Computed values

crystal, symmetry, case, functional, result
Li2ZrN2, P-3m1, -, r2SCAN+rVV10, net spin moment 0.00 μB/atom
LiCuZnGa, F-43m, -, DFT (r2SCAN), energy relative to the most stable decomposition products 28 meV/atom; N(EF) 0.21 per eV per atom
Rb5Au4O8F, Pmmm, -, DFT (r2SCAN), shear modulus 25 GPa; elastic modulus 64 GPa
PrCoAl4, Pmma, -, DFT (PBE), average volume per atom 18.0 Å³ per atom
CsAgTe, P6_3/mmc, -, DFT (PBE), calculated E_gap 0.51 eV
Ba2TcO4, I4/mmm, -, DFT (r2SCAN), net spin moment 0.00 μB/atom
HfRu2P2, I4/mmm, -, DFT (PBE), calculated E_gap 0.00 eV
K3Cu4F12, P4/mmm, -, DFT (r2SCAN), net spin moment 0.00 μB/atom
KTl3F6, R3, -, hybrid DFT (HSE06), ΔHf -2.07 eV atom⁻¹
Cs2PtC2, P-3m1, start: HSE06, GW (G₀W₀@HSE06), calculated E_gap 2.55 eV
Na2CdGeS4, Pc, -, DFT (PBE), net spin moment 0.00 μB/atom
Cu3Co3O8, C222_1, -, DFT (r2SCAN), average volume per atom 9.6 Å³ per atom
Tl2BaSnSe4, I-42m, -, hybrid DFT (HSE06), calculated direct band gap 1.50 eV
Sc3Mn2Si3, Cmcm, -, DFT (r2SCAN), net spin moment 0.00 μB/atom
Ca4LaMg4In, P4/mmm, -, DFT (PBE), net spin moment 0.02 μB/atom
Cu3Mg4HfO12, Im-3, -, HISS, calculated bandgap energy Eg from HISS 2.18 eV; calculated HISS minimum direct gap minus fundamental gap 0.10 eV